Relaxed structures from a DFT study of interstitial Si near the interface of SiO2 on Si3N4

They can include metastable forms and reference structures, such as a clean host or a free molecule. Learned potentials proposed many of the starting structures, and made any amorphous part.

A periodic cell (H11N81O75Si98, charge +1, net moment 1 μB), relaxed in r2SCAN:
265
Lattice="11.3 0 0 0 11.3 0 0.0291 0.0511 25.4063" pbc="T T T"
O 6.293 10.138 0.111
Si 6.86 8.615 0.215
N 1.785 6.446 0.317
Si 3.206 9.732 0.284
O 9.015 5.867 0.383
N 10.714 7.865 0.44
O 10.488 10.581 0.354
Si 9.646 2.243 0.687
O 4.973 5.931 0.802
N 4.18 8.364 0.784
O 11.107 2.932 0.907
N 1.671 9.265 0.866
Si 1.17 1.998 1.067
Si 6.11 4.817 1.095
N 3.773 11.15 1.067
N 8.318 3.099 1.277
Si 3.483 3.824 1.333
Si 5.511 10.919 1.256
Si 10.013 6.615 1.412
N 6.275 1.043 1.602
O 2.558 2.54 1.702
N 5.092 3.521 1.737
N 6.626 7.967 1.809
N 9.275 0.879 1.86
Si 1.538 6.135 1.948
Si 10.621 11.126 1.909
N 11.217 5.516 1.998
Si 7.782 1.6 2.068
N 0.675 0.888 2.241
N 2.73 4.975 2.332
Si 5.027 8.422 2.343
N 7.109 5.295 2.436
Si 1.313 9.201 2.568
Si 5.531 2.161 2.715
Si 8.045 3.904 2.779
N 5.207 10.06 2.776
Si 7.401 6.943 2.942
N 9.156 7.123 2.899
H 10.286 9.046 2.938
N 10.993 9.774 2.887
Si 3.762 11.027 2.866
N 1.492 7.552 3.054
N 7.087 2.555 3.401
Si 10.989 4.641 3.45
H 3.651 6.878 3.468
N 2.39 10.197 3.514
N 4.317 1.273 3.621
N 0.884 3.454 3.749
N 9.495 3.883 3.719
N 4.407 7.512 3.678
Si 0.711 1.727 3.835
Si 2.39 4.267 3.845
H 9.713 1.837 4.09
N 10.481 1.323 4.488
Si 9.671 6.755 4.539
N 11.171 6.028 4.638
N 6.844 7.413 4.577
N 2.415 5.692 4.728
Si 1.351 6.948 4.702
N 1.972 1.178 4.898
N 3.457 3.56 4.984
Si 3.536 1.896 5.073
H 7.458 2.469 5.145
N 8.464 5.59 5.144
Si 5.257 7.264 5.144
Si 1.905 10.754 5.092
Si 9.052 4.043 5.428
N 0.365 10.477 5.735
Si 10.321 0.365 5.83
N 8.093 2.724 5.918
Si 7.805 6.889 5.924
N 9.29 7.826 5.86
Si 3.315 5.026 5.951
N 4.856 5.741 6.023
N 1.864 7.738 6.189
H 10.927 4.957 6.309
N 3.065 10.198 6.262
H 5.583 10.742 6.259
N 8.968 10.724 6.309
N 5.088 8.346 6.541
N 4.196 1.573 6.65
N 10.237 4.274 6.601
Si 3.366 8.566 6.771
Si 9.344 9.125 6.916
Si 4.342 11.168 6.893
N 10.766 0.903 7.378
N 2.284 5.201 7.379
Si 5.798 5.335 7.412
N 7.015 6.612 7.402
Si 0.415 10.72 7.438
Si 7.458 2.54 7.482
N 6.059 3.609 7.55
Si 1.832 6.84 7.723
N 6.834 0.901 7.85
Si 6.355 8.201 7.844
N 7.742 9.213 7.789
Si 8.036 10.948 7.767
Si 4.684 2.614 8.006
N 10.811 9.361 7.996
Si 10.253 3.854 8.215
N 1.625 0.298 8.34
N 0.571 3.198 8.327
N 3.178 7.736 8.294
Si 0.481 1.551 8.535
N 8.879 2.825 8.483
Si 1.956 4.09 8.634
N 4.295 10.887 8.618
N 4.916 5.585 8.849
N 3.264 3.086 8.875
N 0.61 7.034 8.956
Si 5.711 0.447 9.166
N 8.871 11.291 9.249
Si 0.307 8.685 9.334
Si 4.302 7.073 9.409
N 10.206 4.934 9.546
N 5.628 8.197 9.455
Si 2.738 10.955 9.453
Si 9.26 1.643 9.643
N 5.241 1.984 9.6
H 5.33 5.06 9.613
H 9.283 5.19 9.87
N 1.801 9.566 9.938
N 10.959 1.481 10.101
N 1.671 4.872 10.152
Si 0.228 5.813 10.173
N 6.431 10.723 10.293
Si 3.775 2.39 10.38
Si 7.984 11.28 10.697
N 2.956 0.878 10.791
Si 5.858 9.203 10.818
N 10.902 8.84 10.911
N 8.18 1.718 10.97
N 3.799 6.591 10.989
H 8.783 7.213 10.972
Si 2.889 5.117 11.304
Si 1.139 9.372 11.515
Si 11.311 1.07 11.672
N 3.68 3.581 11.662
Si 9.947 7.674 11.741
N 11.134 6.379 11.791
O 7.029 8.852 11.933
N 4.439 9.236 11.868
N 0.883 10.948 12.163
Si 2.307 0.577 12.348
Si 3.712 7.712 12.287
N 8.602 10.968 12.304
N 2.003 8.189 12.49
Si 8.654 1.418 12.566
N 10.262 1.934 12.697
O 2.189 5.57 12.713
O 1.356 1.9 12.793
O 5.648 4.732 12.914
Si 1.095 6.752 12.905
Si 7.395 10.03 13.037
N 6.026 11.139 13.066
Si 4.435 3.671 13.246
N 9.549 8.277 13.3
Si 4.588 10.262 13.272
O 3.324 11.299 13.429
H 10.164 9.04 13.572
O 5.063 2.273 13.743
N 4.643 7.065 13.672
O 7.686 1.884 13.774
Si 0.049 2.436 13.884
Si 5.999 5.989 13.882
O 7.441 6.783 13.896
Si 6.228 1.215 14.063
O 0.67 3.872 14.248
O 3.381 4.085 14.457
O 0.686 6.991 14.465
Si 8.383 7.985 14.529
N 7.51 9.48 14.665
N 4.775 9.518 14.827
O 10.627 1.811 15.163
Si 4.435 7.875 15.176
Si 1.985 3.841 15.267
O 6.095 5.186 15.301
O 1.488 9.543 15.283
O 6.185 0.525 15.539
Si 1.423 7.929 15.575
Si 6.2 10.166 15.632
O 1.998 2.28 15.74
O 2.976 7.489 15.72
O 9.108 7.765 15.957
O 5.513 7.402 16.309
Si 2.536 10.4 16.303
O 1.556 4.79 16.521
Si 6.217 5.98 16.704
Si 10.441 1.863 16.776
Si 1.791 1.156 16.926
O 10.293 5.656 16.879
O 0.753 7.725 17.03
O 8.911 1.543 17.106
Si 9.195 6.77 17.242
O 6.15 9.861 17.218
O 0.236 0.816 17.308
O 7.7 6.155 17.297
O 10.883 3.268 17.393
Si 0.19 4.754 17.467
O 5.454 5.101 17.783
O 2.276 9.737 17.792
O 2.464 1.757 18.262
Si 1.173 8.688 18.291
O 4.891 2.721 18.357
Si 8.065 1.747 18.474
O 7.419 3.241 18.489
O 4.417 0.12 18.613
O 6.918 0.648 18.561
Si 5.877 10.736 18.566
Si 5.941 3.881 18.724
O 9.544 7.402 18.698
O 11.117 9.441 18.761
Si 3.904 1.612 18.962
O 0.466 5.12 19.008
O 1.868 7.814 19.423
Si 9.918 8.721 19.583
O 9.068 1.442 19.695
O 8.538 9.532 19.746
O 6.022 9.836 19.904
O 5.89 4.507 20.203
O 3.863 6.324 20.331
O 3.813 1.921 20.537
O 1.781 3.603 20.648
Si 0.688 4.797 20.588
Si 2.511 7.134 20.721
Si 7.347 9.772 20.839
Si 4.914 5.388 21.148
O 10.51 8.619 21.101
Si 8.967 0.899 21.223
O 10.591 4.375 21.327
O 1.367 6.111 21.27
Si 3.081 3.04 21.439
O 7.66 11.244 21.484
O 10.249 11.272 21.544
O 2.922 8.277 21.799
O 4.036 4.263 21.923
O 7.219 8.596 21.947
O 8.925 2.278 22.071
O 5.825 6.325 22.075
Si 10.836 9.877 22.112
O 1.134 10.148 22.252
Si 9.993 3.417 22.523
O 2.593 2.284 22.755
Si 6.815 7.312 22.883
Si 2.19 9.138 22.948
O 11.244 2.568 23.074
O 8.133 6.46 23.31
O 10.153 9.476 23.513
Si 1.403 2.824 23.681
O 9.282 4.231 23.734
O 1.467 4.504 23.741
O 1.242 8.127 23.791
O 3.665 6.487 23.984
O 3.198 9.813 24.037
N 6.099 7.757 24.375
Si 8.332 5.323 24.462
Si 2.524 5.445 24.564
H 9.53 1.758 24.746
O 1.551 1.8 24.931
O 6.9 4.77 25.035
Si 4.682 7.146 25.112
Si 9.956 9.267 25.096
O 3.366 4.205 25.188
O 8.434 8.87 25.323
Si 1.066 7.976 25.381

A periodic cell (H11N81O75Si98, charge +1, net moment 1 μB), relaxed in r2SCAN:
265
Lattice="11.3 0 0 0 11.3 0 0.0291 0.0511 25.4063" pbc="T T T"
O 6.291 10.127 0.106
Si 6.857 8.606 0.226
N 1.781 6.431 0.31
Si 3.208 9.715 0.276
O 10.494 10.577 0.337
O 9.003 5.883 0.374
N 10.716 7.851 0.436
Si 9.643 2.237 0.683
O 4.983 5.907 0.777
N 4.177 8.347 0.782
N 1.669 9.251 0.847
O 11.107 2.921 0.903
Si 1.169 1.985 1.07
Si 6.122 4.794 1.077
N 3.773 11.134 1.055
N 8.314 3.093 1.275
Si 3.485 3.811 1.327
Si 5.508 10.907 1.254
Si 10.01 6.606 1.413
N 6.272 1.031 1.6
O 2.563 2.524 1.691
N 5.095 3.504 1.722
N 9.268 0.865 1.833
N 6.618 7.951 1.808
Si 1.53 6.117 1.943
Si 10.619 11.119 1.899
N 11.208 5.497 1.993
Si 7.779 1.59 2.063
N 0.678 0.87 2.233
N 2.724 4.957 2.323
Si 5.022 8.406 2.349
N 7.109 5.281 2.421
Si 1.308 9.185 2.553
Si 5.527 2.147 2.715
Si 8.041 3.891 2.783
N 5.203 10.046 2.77
Si 7.395 6.926 2.941
N 9.151 7.114 2.89
H 10.276 9.033 2.93
N 10.986 9.756 2.857
Si 3.758 11.014 2.862
N 1.487 7.536 3.042
N 7.084 2.542 3.397
Si 10.982 4.624 3.452
H 3.633 6.869 3.461
N 2.385 10.18 3.493
N 4.314 1.258 3.622
N 0.88 3.435 3.741
N 9.49 3.86 3.723
N 4.401 7.487 3.672
Si 0.709 1.707 3.831
Si 2.387 4.247 3.842
H 9.723 1.889 4.079
N 10.46 1.301 4.436
Si 9.665 6.741 4.53
N 11.168 6.016 4.63
N 6.831 7.396 4.566
N 2.421 5.678 4.717
Si 1.353 6.933 4.698
N 1.967 1.154 4.893
N 3.445 3.536 4.983
Si 3.533 1.871 5.091
N 8.448 5.576 5.112
Si 5.249 7.226 5.141
Si 1.899 10.728 5.076
H 7.412 2.471 5.187
Si 9.028 4.034 5.436
N 0.332 10.433 5.658
Si 10.283 0.333 5.766
N 9.273 7.806 5.84
N 8.06 2.727 5.943
Si 3.318 5.006 5.945
Si 7.793 6.868 5.912
N 4.874 5.689 6.012
N 1.865 7.73 6.178
N 3.085 10.175 6.222
H 10.881 4.991 6.314
N 8.922 10.71 6.266
H 5.569 10.694 6.421
N 5.077 8.3 6.535
N 10.2 4.298 6.608
N 4.19 1.558 6.673
Si 3.367 8.554 6.764
Si 9.305 9.114 6.885
Si 4.296 11.157 6.961
N 10.748 0.888 7.293
N 2.286 5.212 7.358
Si 5.798 5.305 7.427
N 7.014 6.584 7.393
Si 0.376 10.68 7.36
Si 7.472 2.522 7.533
N 6.069 3.579 7.642
Si 1.833 6.838 7.714
Si 7.993 10.931 7.743
Si 6.344 8.17 7.834
N 7.713 9.194 7.752
N 6.807 0.905 7.913
N 10.775 9.333 7.943
N 1.648 0.251 8.138
Si 4.682 2.585 8.067
Si 10.262 3.831 8.207
N 0.595 3.196 8.252
N 3.167 7.742 8.302
Si 0.542 1.534 8.386
N 8.934 2.759 8.48
Si 1.962 4.102 8.607
N 4.232 10.884 8.697
N 4.905 5.588 8.845
N 3.272 3.128 8.859
N 0.597 7.01 8.93
Si 5.676 0.419 9.231
N 8.896 11.221 9.181
Si 0.258 8.664 9.292
Si 4.299 7.072 9.414
N 5.632 8.191 9.449
Si 2.614 11.021 9.428
N 10.221 4.903 9.546
Si 9.418 1.525 9.569
H 5.281 5.039 9.61
N 5.108 1.908 9.704
N 1.711 9.608 9.881
N 11.099 1.325 9.954
H 9.339 4.945 10.035
N 1.695 4.867 10.142
Si 0.239 5.788 10.163
N 6.49 10.706 10.3
Si 3.579 2.357 10.397
N 2.427 1.052 10.675
Si 8.075 11.251 10.666
Si 5.902 9.185 10.816
N 10.902 8.77 10.878
N 8.447 1.656 10.966
N 3.832 6.572 11.007
H 8.786 7.13 10.994
Si 2.907 5.096 11.316
Si 0.661 0.949 11.358
Si 1.16 9.308 11.468
N 3.682 3.563 11.68
Si 9.965 7.613 11.724
N 11.156 6.327 11.788
O 7.079 8.814 11.92
N 4.505 9.223 11.888
N 8.746 10.849 12.23
Si 3.754 7.71 12.289
N 0.915 10.766 12.296
N 2.036 8.134 12.437
Si 9.093 1.276 12.481
N 10.803 1.721 12.577
O 2.205 5.522 12.735
O 5.698 4.811 12.862
Si 1.123 6.714 12.883
Si 7.485 10.018 12.976
N 6.116 11.142 13.035
Si 4.561 3.665 13.195
N 9.634 8.222 13.293
Si 4.659 10.279 13.278
H 10.163 9.075 13.451
O 3.287 11.087 13.532
O 8.028 1.748 13.655
O 5.358 2.339 13.665
N 4.655 7.102 13.724
Si 1.7 10.864 13.794
Si 6.028 6.032 13.872
O 7.469 6.823 13.894
Si 6.501 1.242 13.951
Si 0.17 2.108 14.073
O 1.036 3.472 14.177
O 0.755 6.996 14.45
O 1.208 0.921 14.496
O 3.582 4.088 14.466
Si 8.457 7.99 14.505
N 7.653 9.514 14.623
O 1.346 9.646 14.822
N 4.936 9.581 14.871
O 10.301 2.148 15.177
Si 4.497 7.97 15.202
Si 2.193 3.817 15.274
O 6.154 5.234 15.294
Si 1.428 8.121 15.412
O 6.42 0.592 15.471
Si 6.383 10.24 15.57
O 2.981 7.813 15.712
O 9.12 7.761 15.963
O 2.466 2.502 16.178
O 1.536 4.863 16.376
O 5.494 7.422 16.378
Si 6.238 6.007 16.703
Si 10.435 1.948 16.765
O 10.346 5.708 16.938
O 0.738 8.081 16.871
O 0.342 0.895 17.082
Si 1.912 1.297 17.071
Si 3.286 10.743 17.125
O 6.332 9.956 17.192
O 8.975 1.516 17.253
O 7.712 6.175 17.341
Si 9.209 6.793 17.258
Si 0.263 4.778 17.432
O 10.952 3.287 17.471
O 5.447 5.101 17.748
O 2.353 9.83 18.062
Si 1.154 8.777 18.279
O 4.851 2.744 18.387
O 4.41 0.135 18.456
O 7.412 3.293 18.502
Si 5.996 10.771 18.538
O 2.365 1.689 18.603
Si 8.086 1.817 18.556
O 6.861 0.784 18.656
Si 5.926 3.918 18.72
O 9.563 7.474 18.695
O 11.118 9.538 18.79
O 0.609 5.097 18.976
Si 3.895 1.68 19.081
O 1.767 7.735 19.327
Si 9.915 8.787 19.589
O 9.041 1.502 19.799
O 8.522 9.593 19.755
O 6.013 9.91 19.896
O 5.856 4.546 20.193
O 3.82 6.336 20.309
Si 0.739 4.76 20.564
O 3.961 1.912 20.656
O 1.869 3.592 20.673
Si 2.449 7.138 20.665
Si 7.34 9.811 20.865
Si 4.891 5.436 21.144
O 10.5 8.658 21.101
Si 8.941 0.93 21.312
O 10.629 4.318 21.271
O 1.35 6.1 21.262
Si 3.147 3.052 21.511
O 7.626 11.274 21.531
O 10.217 11.291 21.602
O 2.846 8.313 21.714
O 7.203 8.624 21.944
O 4.071 4.3 21.967
O 5.806 6.392 22.035
Si 10.82 9.892 22.146
O 8.909 2.303 22.161
O 1.113 10.175 22.288
Si 10.027 3.43 22.527
O 2.638 2.281 22.802
Si 6.808 7.33 22.883
Si 2.171 9.132 22.938
O 11.274 2.559 23.05
O 8.12 6.462 23.282
O 10.129 9.446 23.521
Si 1.416 2.818 23.697
O 9.35 4.291 23.718
O 1.473 4.498 23.729
O 1.238 8.103 23.772
O 3.664 6.485 23.973
O 3.205 9.779 24.019
Si 8.342 5.335 24.449
N 6.098 7.757 24.374
Si 2.527 5.439 24.561
H 9.529 1.781 24.73
O 1.541 1.781 24.932
O 6.916 4.755 25.009
Si 4.682 7.136 25.109
Si 9.953 9.254 25.111
O 3.362 4.193 25.179
O 8.432 8.86 25.341
Si 1.065 7.961 25.369

A periodic cell (H11N81O75Si98, charge +2), relaxed in r2SCAN:
265
Lattice="11.3 0 0 0 11.3 0 0.0291 0.0511 25.4063" pbc="T T T"
O 6.305 10.137 0.12
Si 6.884 8.62 0.219
N 1.796 6.44 0.316
Si 3.229 9.723 0.288
O 10.509 10.584 0.334
O 9.015 5.872 0.415
N 10.73 7.861 0.433
Si 9.649 2.242 0.676
O 4.989 5.927 0.796
N 4.2 8.356 0.786
O 11.113 2.929 0.888
N 1.686 9.261 0.857
Si 1.18 2.003 1.063
Si 6.119 4.81 1.098
N 3.78 11.145 1.073
N 8.325 3.098 1.28
Si 3.49 3.824 1.34
Si 5.518 10.916 1.263
Si 10.023 6.625 1.427
N 6.276 1.042 1.608
O 2.56 2.546 1.719
N 5.097 3.519 1.743
N 9.277 0.873 1.843
N 6.641 7.971 1.814
Si 1.542 6.133 1.947
Si 10.625 11.127 1.893
N 11.22 5.519 2.009
Si 7.787 1.597 2.065
N 0.674 0.893 2.236
N 2.737 4.979 2.336
Si 5.038 8.42 2.345
N 7.11 5.293 2.444
Si 1.316 9.202 2.558
Si 5.534 2.158 2.721
Si 8.045 3.901 2.779
N 5.21 10.058 2.784
N 9.156 7.126 2.917
H 10.287 9.051 2.933
N 10.996 9.777 2.873
Si 3.763 11.023 2.871
Si 7.401 6.941 2.95
N 1.486 7.554 3.05
N 7.093 2.55 3.402
Si 10.98 4.65 3.461
H 3.645 6.879 3.454
N 2.384 10.198 3.517
N 4.315 1.272 3.63
N 9.485 3.892 3.729
N 4.401 7.511 3.673
Si 0.696 1.732 3.828
N 0.873 3.459 3.751
Si 2.381 4.269 3.842
H 9.699 1.851 4.077
N 10.46 1.329 4.48
Si 9.656 6.758 4.56
N 6.826 7.41 4.589
N 2.397 5.696 4.727
N 11.156 6.033 4.656
Si 1.334 6.952 4.695
N 1.954 1.182 4.896
N 3.442 3.565 4.991
Si 3.518 1.899 5.07
H 7.434 2.466 5.143
Si 5.234 7.268 5.145
Si 1.878 10.761 5.086
N 8.45 5.593 5.17
Si 9.027 4.04 5.431
N 0.333 10.494 5.734
Si 10.283 0.378 5.824
N 8.058 2.725 5.925
Si 7.78 6.891 5.94
N 9.263 7.831 5.88
Si 3.287 5.029 5.953
N 4.822 5.753 6.039
N 1.836 7.745 6.186
H 10.921 4.918 6.31
N 3.023 10.207 6.278
H 5.546 10.747 6.272
N 8.929 10.737 6.318
N 5.052 8.353 6.548
N 10.218 4.244 6.601
N 4.161 1.58 6.66
Si 3.33 8.573 6.772
Si 9.305 9.138 6.922
Si 4.302 11.176 6.899
N 10.718 0.915 7.379
N 2.242 5.207 7.381
Si 5.761 5.35 7.425
N 6.98 6.625 7.421
Si 0.379 10.738 7.433
Si 7.412 2.549 7.483
N 6.017 3.622 7.558
Si 1.792 6.848 7.715
Si 6.312 8.215 7.848
N 7.7 9.226 7.805
Si 7.993 10.957 7.775
N 6.79 0.908 7.865
Si 4.641 2.63 8.005
N 10.771 9.384 8
Si 10.204 3.855 8.219
N 3.132 7.744 8.302
N 1.574 0.315 8.357
N 0.523 3.207 8.36
Si 0.422 1.56 8.543
N 8.822 2.833 8.501
Si 1.909 4.102 8.635
N 4.251 10.901 8.63
N 3.22 3.102 8.882
N 4.88 5.6 8.87
N 0.565 7.052 8.951
Si 5.661 0.466 9.174
Si 0.266 8.701 9.327
N 8.801 11.296 9.282
Si 4.255 7.087 9.415
N 10.15 4.952 9.535
N 5.564 8.227 9.469
Si 2.695 10.967 9.451
N 5.2 2.005 9.606
H 5.308 5.085 9.633
Si 9.187 1.653 9.664
H 9.226 5.235 9.831
N 1.762 9.578 9.951
N 10.886 1.495 10.11
N 1.622 4.896 10.155
Si 0.17 5.831 10.155
N 6.343 10.758 10.349
Si 3.736 2.409 10.378
Si 7.91 11.286 10.727
N 2.924 0.889 10.8
Si 5.768 9.23 10.828
N 10.848 8.864 10.905
N 8.118 1.717 11.008
N 3.764 6.612 11.013
H 8.706 7.262 10.955
Si 2.842 5.136 11.299
Si 1.079 9.392 11.513
Si 11.226 1.085 11.673
N 3.643 3.602 11.666
Si 9.875 7.709 11.723
N 11.05 6.397 11.773
N 4.341 9.271 11.922
O 6.912 8.843 11.954
N 0.816 10.968 12.167
Si 2.225 0.617 12.325
Si 3.635 7.729 12.303
N 8.465 10.966 12.364
N 1.928 8.19 12.494
Si 8.57 1.411 12.607
O 1.276 1.942 12.741
N 10.18 1.927 12.725
O 2.138 5.594 12.709
O 5.604 4.777 12.929
Si 1.012 6.749 12.873
Si 7.265 9.999 13.066
Si 4.401 3.703 13.239
N 5.889 11.096 13.192
N 9.455 8.349 13.277
Si 4.42 10.293 13.312
O 3.198 0.06 13.477
H 10.069 9.118 13.534
N 4.669 7.175 13.704
O 7.602 1.851 13.832
O 5.005 2.297 13.769
Si 11.305 2.457 13.865
Si 5.991 6.025 13.885
O 7.454 6.76 13.855
Si 6.137 1.218 14.128
O 0.645 3.882 14.24
O 3.369 4.17 14.443
O 0.569 6.956 14.432
Si 8.341 7.97 14.525
N 7.285 9.383 14.688
O 1.592 9.44 15.113
N 4.365 9.634 15.118
O 10.664 1.8 15.164
Si 1.979 3.848 15.228
O 6.1 5.258 15.317
Si 4.339 7.806 15.253
Si 1.371 7.847 15.515
O 6.065 0.526 15.614
O 2.095 2.25 15.584
O 2.889 7.299 15.681
Si 6.103 10.173 15.717
O 9.15 7.749 15.906
Si 2.711 10.248 16.017
O 5.42 7.403 16.392
O 1.54 4.74 16.515
Si 2.033 1.085 16.723
Si 6.229 6.006 16.745
Si 10.607 1.745 16.781
O 10.26 5.573 16.903
O 0.729 7.77 16.984
O 0.494 0.681 17.099
O 9.101 1.372 17.172
Si 9.245 6.788 17.232
O 7.705 6.273 17.323
O 6.162 9.822 17.274
O 11 3.145 17.45
Si 0.184 4.683 17.484
O 2.525 9.604 17.508
O 5.545 5.027 17.784
O 2.67 1.682 18.061
Si 1.337 8.701 18.201
O 5.051 2.655 18.422
O 7.561 3.189 18.449
Si 8.201 1.685 18.492
O 7.032 0.601 18.561
O 9.682 7.489 18.628
Si 5.982 10.702 18.642
O 4.516 0.06 18.688
Si 6.089 3.838 18.741
O 0.03 9.496 18.745
Si 4.007 1.569 18.954
O 0.46 5.109 19.002
O 2.074 7.844 19.314
Si 10.087 8.781 19.551
O 9.17 1.424 19.739
O 8.691 9.567 19.758
O 6.163 9.786 19.949
O 6.04 4.512 20.199
O 3.96 6.312 20.304
O 3.759 1.885 20.498
O 1.812 3.628 20.636
Si 0.72 4.822 20.588
Si 2.614 7.147 20.668
Si 7.498 9.749 20.875
Si 5.013 5.375 21.124
O 10.667 8.651 21.066
O 1.425 6.162 21.184
Si 9.056 0.905 21.275
Si 3.107 3.042 21.416
O 10.636 4.416 21.358
O 7.763 11.228 21.521
O 10.348 11.292 21.588
O 2.98 8.283 21.765
O 4.123 4.23 21.852
O 7.354 8.566 21.964
O 8.977 2.299 22.089
O 5.887 6.327 22.069
Si 10.934 9.886 22.131
O 1.224 10.166 22.283
Si 10.043 3.44 22.549
O 2.641 2.304 22.748
Si 6.878 7.3 22.898
Si 2.261 9.118 22.948
O 11.296 2.578 23.069
O 8.18 6.436 23.33
O 10.209 9.446 23.498
Si 1.453 2.841 23.679
O 1.511 4.524 23.705
O 9.334 4.228 23.775
O 1.296 8.109 23.777
O 3.695 6.487 23.98
O 3.263 9.786 24.041
N 6.133 7.756 24.373
Si 8.359 5.308 24.492
Si 2.55 5.454 24.564
H 9.526 1.759 24.735
O 1.595 1.822 24.931
O 6.918 4.758 25.041
Si 4.712 7.147 25.108
Si 9.98 9.264 25.085
O 3.371 4.203 25.194
O 8.453 8.884 25.306
Si 1.085 7.97 25.369
